First-principles data

formula  space group  system  method  remark  result
D023 hafnium trialuminide  -  -  MS2  -  density of states N(E) averaged over approximately E_F ± 0.4 eV 0.272 states/eV per atom
W₃Mo₅N₈  P6̄m2  P-for-N substitution (site 4 of 4), dopant: P, 12.5%  PBEsol  -  density of states N(E) averaged over approximately E_F ± 0.4 eV 0.423 states/eV per atom
ZrReSi  P31m  Hf-for-Zr substitution, 1-in-9 replacement  PBEsol  -  density of states N(E) averaged over approximately E_F ± 0.4 eV 0.266 states/eV per atom
PtPd₂  P3̄m1  Ru-for-Pd substitution (next to 12 Pd), 1-in-16 replacement  PBE  doubtful  density of states N(E) averaged over approximately E_F ± 0.4 eV 1.565 states/eV per atom
CuZn  R3̄m  -  PBEsol  doubtful  density of states N(E) averaged over approximately E_F ± 0.4 eV 0.247 states/eV per atom
Ga2AsSb  R3m  -  PBEsol  -  density of states N(E) averaged over approximately E_F ± 0.4 eV 0.046 states/eV per atom
SrAg₄AsSb  R3m  Ge-for-As substitution, 1-in-4 replacement  PBEsol  -  density of states N(E) averaged over approximately E_F ± 0.4 eV 0.199 states/eV per atom
Ni2Pt6GeSi3  Pm  -  revTPSS  -  density of states N(E) averaged over approximately E_F ± 0.4 eV 0.274 states/eV per atom
Ti₅NbRu₆  I4/mmm  neutral Ti vacancy (site 2 of 3), supercell size: 24 atoms  PBEsol  doubtful  density of states N(E) averaged over approximately E_F ± 0.4 eV 0.372 states/eV per atom
ScTaGe2Te2  P4mm  Bi substituting for Ge, 1 in 8  PBE  -  density of states N(E) averaged over approximately E_F ± 0.4 eV 0.322 states/eV per atom
Hf₄CN₃  Pm3̄m  neutral C vacancy, supercell size: 32 atoms  PBEsol  -  density of states N(E) averaged over approximately E_F ± 0.4 eV 0.319 states/eV per atom
Ta₂WMo₂  I4mm  -  PBEsol  -  density of states N(E) averaged over approximately E_F ± 0.4 eV 0.512 states/eV per atom; Voigt–Reuss–Hill shear modulus 108.9 GPa; Hill-averaged Young's modulus 287.1 GPa; second-order elastic constant C11 454.0 GPa; second-order elastic constant C12 162.4 GPa; second-order elastic constant C13 172.1 GPa
YB6  Pm-3m  neutral Y interstitial, 28-atom cell  r2SCAN  -  density of states N(E) averaged over approximately E_F ± 0.4 eV 0.160 states/eV per atom
Sc₃Ta₃Al₂N₂  Amm2  In-for-Al substitution (11-fold site), 1-in-6 replacement  PBEsol  -  density of states N(E) averaged over approximately E_F ± 0.4 eV 0.545 states/eV per atom
Ba2FeTaO6  P4/mmm  -  AM05  doubtful: the average over energy may be far from the value at the Fermi level itself, and can even change the other way  density of states N(E) averaged over approximately E_F ± 0.4 eV 0.186 states/eV per atom; spin polarisation near the Fermi level -47.42 %
B2 ScAl  -  Au-for-Al substitution, 1-in-16 replacement  r2SCAN  -  density of states N(E) averaged over approximately E_F ± 0.4 eV 0.512 states/eV per atom
TiTaO₄  I4₁md  -  r2SCAN+rVV10  -  density of states N(E) averaged over approximately E_F ± 0.4 eV 0.217 states/eV per atom; spin polarisation near the Fermi level 79.81 %; maximum spin magnetic moment on a single atom 0.614 μ_B
HfTiNbN₃  I4mm  -  r2SCAN+rVV10  -  density of states N(E) averaged over approximately E_F ± 0.4 eV 0.331 states/eV per atom
Ge₂SiC  P3m1  -  GFN1-xTB (tight binding)  -  density of states N(E) averaged over approximately E_F ± 0.4 eV 0.121 states/eV per atom
SnSi₄CGe₄  Cm  neutral Si-on-Ge antisite (site 2 of 4), supercell size: 30 atoms  PBE  -  density of states N(E) averaged over approximately E_F ± 0.4 eV 0.108 states/eV per atom
Pt₄SSe₇  Pm  In-for-Pt substitution (site 3 of 3), 1-in-8 replacement  r2SCAN+rVV10  -  density of states N(E) averaged over approximately E_F ± 0.4 eV 0.215 states/eV per atom
In2PSb  P3m1  under +0.5% of biaxial strain in the (0001) plane  LDA  -  density of states N(E) averaged over approximately E_F ± 0.4 eV 0.071 states/eV per atom
ZrTiN₂  R3̄m  -  LAK  -  density of states N(E) averaged over approximately E_F ± 0.4 eV 0.400 states/eV per atom
CuO (copper(II) oxide)  P4₂/mmc  N-for-O substitution, dopant: N, 25%  WC  -  density of states N(E) averaged over approximately E_F ± 0.4 eV 0.445 states/eV per atom